Computed values

zinc-blende AlAs (space group F-43m) / SCAN / elastic constant C33 117 GPa / elastic constant C44 58.2 GPa / elastic constant C66 58.2 GPa [experimental value: C44 = 57 GPa (zincblende, 298 K)]